Computed values

* Hg3ZrSe2Br6 (space group P21/c): HSE06 smallest interatomic separation 2.522 angstrom
* YAgCuIn (space group F-43m): r2SCAN unit-cell parameter a 6.789 angstrom, density 7.962 g/cm³, nearest-neighbor distance averaged over all atoms 2.940 angstrom, smallest interatomic separation 2.940 angstrom
* KCuC₂ (space group P4₂/mmc), Rb on the K site, 1 out of 8: RS-DDH calculated maximum gap around the Fermi energy 3.854 eV, calculated energy separation between the highest filled and lowest empty states 3.854 eV
* Pt6Pd2B (space group Fm-3m), substitutional Al impurity at the Pt site (Al_Pt), 1 out of 24: r2SCAN unit-cell parameter a 8.060 angstrom, mean dopant–nearest-neighbour distance 2.367 angstrom, relative variation of the volume per atom -0.244 %
* RuZn4 (space group I4/m), (110) surface, film thickness 8.8 Å: r2SCAN work function φ 3.5 eV
* V3SiGe5 (space group C2): PBEsol electronic density of states near the Fermi level (within about 0.4 eV) 0.516 states/eV per atom, energy of mixing ΔE_mix (reference states: VSi2 and VGe2, both in space group P6422) 14.50 meV/atom
* Mg6AuGa, (100) film, ~7 Å thick ({110} of the parent tetragonal lattice), outermost Mg replaced by Li: PBEsol nearest-neighbor distance averaged over all atoms 2.758 angstrom, separation of the outermost nuclei along the surface normal 4.815 angstrom, shortest interatomic distance between a substituted site and the remainder of the film 2.664 angstrom
* SrRhNiGa2 (space group I-4m2), neutral C interstitial (C_i), 25 atoms per supercell, pure elements as reference: r2SCAN+SOC (remark: doubtful: it includes the strain energy of another functional's geometry) formation energy 2.0 eV
* MnTa2S4Se2 (space group P3m1), substitutional Zr impurity at the Ta site (Zr_Ta) (site 1 of 2), 1 out of 8: MS-PBEl (remark: not the ground state) electronic density of states near the Fermi level (within about 0.4 eV) 0.487 states/eV per atom, degree of spin polarisation around EF 13.52 %, cell spin magnetic moment 13.71 μB, maximum local spin moment 3.205 μB
* Ir4AgCu (space group Amm2): HSE06 calculated E_gap 0.0 eV
* LaSc5Zn4 (space group P4/mmm): HSE06 electronic density of states near the Fermi level (within about 0.2 eV) 0.635 states/eV per atom
* ZrAuGa (space group P63mc): PET-OMat-S (machine-learned potential) atomic volume 19 Å^3/atom
* Ba2GaSe (space group P21/m): PBEsol electronic density of states near the Fermi level (within about 0.4 eV) 0.657 states/eV per atom
* A15 Cr3Ir, substitutional Ti impurity at the Ir site (Ti_Ir), 1 out of 8: optPBE-vdW substitution energy 0.3 eV
* HfCoSi2 (space group Cmcm), (001) surface, 13.6 Å film: PBEsol γ_surf 1.8 J m⁻²
* TaMo3Se4Te4 (space group Cm): HISS electronic density of states near the Fermi level (within about 0.4 eV) 0.238 states/eV per atom
* Ga2Al2P3Sb (space group C2), neutral antisite P on the Al sublattice (P_Al), 32 atoms per supercell, pure elements as reference: vdW-DF2 formation energy 2.9 eV
* Ti4C2AsSe (space group P-6m2), neutral Se interstitial, 32-atom cell: v2-sregTM electronic density of states near the Fermi level (within about 0.4 eV) 0.384 states/eV per atom
* V3Ir (space group Fm-3m): r2SCAN unit-cell parameter a 5.967 angstrom, density 10.79 g/cm³, nearest-neighbor distance averaged over all atoms 2.584 angstrom, smallest interatomic separation 2.584 angstrom
* AuAlS2 (space group P42/m), (101) surface, film thickness 4.2 Å: PBEsol EA 4.2 eV
* Zr4Se2Te3S3 (space group Cm): r2SCAN+D3(BJ) calculated E_gap 0.2 eV
* Mg2GaSbN4 (space group Pmn21), substitutional Pb impurity at the Ga site (Pb_Ga), 1 out of 4: HSE06 (remark: doubtful: it includes the strain energy of another functional's geometry) substitution energy 4.1 eV
* La2CuSi (space group R3m): r2SCAN unit-cell parameter a 4.212 angstrom, lattice parameter c 18.57 angstrom, density 6.452 g/cm³, nearest-neighbor distance averaged over all atoms 2.748 angstrom, smallest interatomic separation 2.439 angstrom
* Co4Zn (space group I4/m), (110) surface, 7.8 Å film: PBEsol+DMFT largest screened d-shell local moment in the paramagnetic phase 1.547 μB, largest unscreened (instantaneous) d-shell local moment 1.823 μB, quasiparticle mass enhancement 1/Z 4.051
* Ca3WN3 (space group P63/m), (0001) surface, film thickness 5.0 Å: r2SCAN work function φ 2.8 eV
* Ti3Fe8Al (space group R3m), neutral Fe vacancy (site 2 of 4), 36-atom cell, from the pure elements: SevenNet-l3i5 (machine-learned potential) formation energy 1.6 eV
* Sr4SbP2 (space group I-42d), substitutional Ge impurity at the Sb site (Ge_Sb), 1 out of 4: PBEsol substitution energy 1.4 eV
* Y3Al (space group Pm-3m), (111) surface, film thickness 10.9 Å: PBEsol work function φ 3.5 eV
* NaAuS (space group P63/mmc), neutral missing S atom (v_S), 24-atom supercell: LDA maximum local spin moment 0.000 μB
* Sc4InBiN2 (space group P-6m2): HSE06 (remark: doubtful: it includes the strain energy of another functional's geometry) formation energy from the elements -1.3 eV atom⁻¹
* Ca3Ni7Si2 (space group R-3m): MACE-MPA-0 (machine-learned potential) C44 41.08 GPa, Hill-averaged Poisson ratio 0.293, longitudinal sound velocity vl (polycrystalline) 5.162 km/s, transverse sound velocity vt of the polycrystalline aggregate 2.791 km/s, Debye temperature (elastic) 376.2 K
* KRbAl2As2O (space group P-1): mBEEF (remark: doubtful: it includes the strain energy of another functional's geometry) energy of mixing ΔE_mix (reference states: Rb2Al2As2O and K2Al2As2O, both in space group C2/m) 2.710 meV/atom